Calculated properties

At the PBEsol level, a sheet of SnGeSe4 shows a theoretical minimum vertical band gap of 0.363 eV. According to PBE, the titanium tin oxide TiSn<sub>3</sub>O<sub>8</sub> (space group Immm, no. 71) has a directional harmonic mean hole mass ⟨1/m<sub>h</sub>*⟩⁻¹ of 1.635 mₑ. At the MACE-MPA-0 (machine-learned potential) level, SnC4Si (space group P3m1) (remark: without LO-TO splitting) shows a highest optical phonon frequency at Γ of 1096 cm-1. According to MACE-MPA-0 (machine-learned potential), intermetallic Ru<sub>5</sub>Pt<sub>3</sub>Ni<sub>2</sub> (space group P2/m, no. 10) has a compression modulus of 279 GPa. At the PBEsol level, the tungsten gallium nitride W<sub>3</sub>GaN (space group Pm-3m, no. 221) shows a mean atomic volume of 13.6 Å³ per atom. According to rigid-ion Morse (force field), ZnSiO<sub>3</sub> (space group C2/m, no. 12) (-2.25% [010] uniaxial strain, lateral dimensions fixed) (remark: doubtful: it relaxed to a cell whose proportions differ from the given one's by over 8%) has an E<sub>strained</sub> − E<sub>unstrained</sub> of 4.740 meV atom⁻¹ and an applied uniaxial stress (σ > 0 for tension) of -6.393 GPa. At the LDA (VWN) level, the niobium rhenium sulfide NbReS<sub>4</sub> (space group P-6m2, no. 187) shows a density of states within about 0.2 eV of the Fermi energy of 0.748 states/eV per atom and a largest on-site spin moment of 0.000 Bohr magnetons. At the LDA level, a two-dimensional (2D) nanosheet of gallium telluride GaTe (under an in-plane biaxial strain of -1%) shows a CBM depth below vacuum of 3.51 eV. According to PBE, intermetallic PbSnBi<sub>2</sub> (space group R3m, no. 160) (under 6 GPa pressure) (remark: doubtful) has a mean magnitude of the group velocity on the Fermi surface of 9.837 10⁵ m/s. At the PBE level, the tungsten molybdenum oxide W<sub>2</sub>MoO<sub>9</sub> (space group P4/mmm, no. 123) shows an E<sub>form</sub> of -2.03 eV atom⁻¹. At the PBEsol level, HfGeSi<sub>2</sub>O<sub>8</sub> (space group I-4m2, no. 119) ((110) biaxial strain, ε = -1%) shows a (110) out-of-plane strain of 1.151 %. According to r2SCAN+rVV10, ordered MoS<sub>1.5</sub>Se<sub>0.5</sub> (space group P3m1, no. 156) (+0.5% [11-20] uniaxial strain) has a theoretical minimum vertical band gap of 1.413 eV. According to HSE06@PBE, a two-dimensional (2D) nanosheet of GeSb<sub>2</sub>Se<sub>4</sub> (under an in-plane biaxial strain of -0.75%) (remark: doubtful) has a CBM depth below vacuum of 4.48 eV. According to GFN1-xTB (tight binding), Bi<sub>5</sub>PSe<sub>3</sub>Te<sub>3</sub> (space group P3m1, no. 156) (remark: without LO-TO splitting) has a highest optical phonon frequency at Γ of 294 cm-1. At the LDA level, Sn6C5Ge (space group P3m1) (at 4 GPa) shows a volumetric strain of -3.164 %. According to HSE06@PBE, InAlO3 (space group R3c) (+2.25% biaxial strain in the (0001) plane, other dimensions held) has a theoretical VBM–CBM gap of 3.73 eV. At the PBEsol level, CdZn<sub>3</sub>S<sub>3</sub>Se (space group R3m, no. 160) ((0001) biaxial strain, ε = +1%) shows a lattice constant a of 7.934 Å, a unit cell dimension c of 9.502 Å, a mass density of 4.652 g/cm3, a mean NN distance of 2.384 Å, a distance from cadmium to the closest atom in its first coordination shell of 2.515 Å and a maximum first-shell Cd–neighbour separation r<sub>max</sub> of 2.578 Å. According to PBE, Ti2CN (space group R-3m) (+1% biaxial strain in the (0001) plane) has a mean atomic volume of 10.0 Å³ per atom. At the WC level, zinc-blende ZnS (space group F-43m, no. 216) (+1% [111] uniaxial strain) shows a theoretical VBM–CBM gap of 1.97 eV. Measurements on unstrained ZnS (sphalerite, F-43m) find a band gap of 3.6 eV. At the HSE06 level, the cadmium manganese selenide CdMnSe<sub>2</sub> (space group Cm, no. 8) shows a theoretical VBM–CBM gap of 2.35 eV. According to SevenNet-0 (machine-learned potential), MgCd2Zn5S8 (space group P3m1) has a polycrystalline shear modulus in the Voigt-Reuss-Hill approximation of 23.46 GPa, a Young's modulus (Voigt–Reuss–Hill average) of 62.45 GPa, an elastic stiffness c11 of 94.22 GPa, an elastic stiffness c12 of 47.71 GPa, an elastic stiffness c13 of 40.31 GPa and an elastic stiffness c33 of 109.5 GPa. According to LDA, Ru2Rh (space group C2/c) has a density of states within about 0.2 eV of the Fermi energy of 0.835 states/eV per atom. At the PET-OMAD-S (machine-learned potential) level, ScBN2 (space group R3m) shows a mean atomic volume of 9.8 Å³ per atom. According to r2SCAN, intermetallic Ta<sub>2</sub>NbW<sub>3</sub> (space group Cmmm, no. 65) has a maximum first-shell Ta–neighbour separation r<sub>max</sub> of 2.808 Å.